{"compound": "KSr2YPtZn3", "space_group": "P-3m1", "method": "r²SCAN+rVV10", "ρ_calc [g/cm^3]": 4.43, "cohesion energy [eV atom⁻¹]": 2.99}
{"compound": "Mo2Ge2C (0001) surface", "space_group": "P63/mmc", "method": "r²SCAN", "E_surf [J/m^2]": 1.09}
{"compound": "La6MgAl3AsSe13", "space_group": "P3", "method": "r²SCAN", "ΔH_f [eV atom⁻¹]": -1.82}
{"compound": "λ-MnO2", "method": "r²SCAN+U", "magnetization M [μB per atom]": 1.00}
{"compound": "Sr2CoVAsO3", "space_group": "P4/nmm", "method": "r²SCAN", "modulus of elasticity in shear [GPa]": 59, "Young's modulus of elasticity [GPa]": 150}
{"compound": "Zn5In2Sn5N12", "space_group": "Cm", "method": "r²SCAN+rVV10", "volume per atom [Å^3/atom]": 13.7}
{"compound": "YAl3O6", "space_group": "C2/c", "method": "r²SCAN+U, at the ground state's structure", "estimated energy separation from the Ce³⁺ 5d state to the conduction band minimum [eV]": 0.69}
{"compound": "CaPd2As2 (104) surface", "space_group": "I4/mmm", "method": "r²SCAN", "E_surf [J/m^2]": 0.68}
{"compound": "Ba3Ge2Se2", "space_group": "Amm2", "method": "HSE", "theoretical band gap [eV]": 1.62}
{"compound": "Hf12Re5Os4Ag5", "space_group": "P4/m", "method": "r²SCAN", "magnetization M [μB per atom]": 0.00}
{"compound": "Ca4Al2Sb2Se3", "space_group": "P63/mmc", "method": "r²SCAN", "magnetization M [μB per atom]": 0.00}
{"compound": "Na2Mo3Se4", "space_group": "P-1", "method": "r²SCAN", "theoretical band gap [eV]": 1.23}
{"compound": "Zr4GeN2", "space_group": "Cmcm", "method": "r²SCAN", "ΔH_f [eV atom⁻¹]": -1.42}
{"compound": "V2AlB8", "space_group": "C2/m", "method": "r²SCAN", "largest local moment [Bohr magnetons]": 0.65, "saturation magnetization [T]": 0.00, "magnitude of the spin polarization at the Fermi level [%]": 0.00, "E(lowest non-FM order) − E(FM) [meV per magnetic atom]": -24}
{"compound": "Cs2K2Ge3Ta2SiO15", "space_group": "P1", "method": "r²SCAN", "fraction of the Wulff shape covered by the predominant {hkl} family [%]": 73, "elongation of the equilibrium crystal shape": 1.09}
{"compound": "Zn2AuAlS4", "space_group": "C2", "method": "r²SCAN", "ΔH_f [eV atom⁻¹]": -0.84}
{"compound": "Nb5Se8", "space_group": "P63/mmc", "method": "r²SCAN+rVV10", "theoretical band gap [eV]": 0.00}
{"compound": "Ba15LaAcSn15O48", "space_group": "R3m", "method": "B3LYP", "magnetization M [μB per atom]": 0.00}
{"compound": "K4Na2(O2)3", "space_group": "Pbca", "method": "HSE06+D3", "volume per atom [Å^3/atom]": 16.0}
{"compound": "Ti2Ag2Al", "space_group": "I4/mmm", "system": "neutral point defect V_Ti, Ti-rich regime", "method": "r²SCAN", "E_form [eV]": 1.78}
{"compound": "rhombohedral graphite (C)", "space_group": "R-3m", "method": "r²SCAN+D4", "magnetization M [μB per atom]": 0.00}
{"compound": "Li2CdSiSe4", "space_group": "Pmn21", "method": "r²SCAN+rVV10", "ρ_calc [g/cm^3]": 4.12, "signed distance to the hull of all other phases (positive above) [meV per atom]": -18, "cohesion energy [eV atom⁻¹]": 3.48}
{"compound": "ordered Hf0.5Zr0.5O2 (100) surface", "space_group": "I-4m2", "method": "r²SCAN", "E_surf [J/m^2]": 1.13}
{"compound": "Ag2MgHfO4", "space_group": "P2/m", "method": "r²SCAN", "modulus of elasticity in shear [GPa]": 39, "Young's modulus of elasticity [GPa]": 106}
{"compound": "LaCo2Al9", "space_group": "I41/amd", "method": "r²SCAN", "ρ_calc [g/cm^3]": 4.35, "signed distance to the hull of all other phases (positive above) [meV per atom]": 31, "cohesion energy [eV atom⁻¹]": 4.20, "DOS(E_F) [per eV per atom]": 0.46}
{"compound": "BaAgIn4", "space_group": "Cmcm", "method": "r²SCAN", "ΔH_f [eV atom⁻¹]": -0.37}
{"compound": "Zn3BeTe4 (102) surface", "space_group": "I-42m", "method": "r²SCAN+rVV10", "valence band maximum below the vacuum level [eV]": 5.45}
{"compound": "Cu2NiO4", "space_group": "C2/c", "method": "r²SCAN+U+rVV10", "largest local moment [Bohr magnetons]": 1.68, "saturation magnetization [T]": 0.00, "E(lowest non-FM order) − E(FM) [meV per magnetic atom]": -12}
{"compound": "ordered In0.8Ga0.2As", "space_group": "I-4", "method": "the study of doping limits (r²SCAN+rVV10, against HSE06's band edges)", "p-type pinning level E_pin − E_VBM [eV]": -0.60, "upper limit of the Fermi level under n-type doping, measured down from the CBM [eV]": -1.01}
{"compound": "NiAl16Hf7O40", "space_group": "P1", "method": "r²SCAN0", "ΔH_f [eV atom⁻¹]": -3.32}
{"compound": "Ce2AsO2", "space_group": "P63/mmc", "method": "r²SCAN", "ρ_calc [g/cm^3]": 6.72, "signed distance to the hull of all other phases (positive above) [meV per atom]": 35, "cohesion energy [eV atom⁻¹]": 6.24, "DOS(E_F) [per eV per atom]": 1.08}
{"compound": "Ru2Nb3O10 (100) surface", "space_group": "P42/mnm", "method": "r²SCAN", "work function Φ [eV]": 5.76}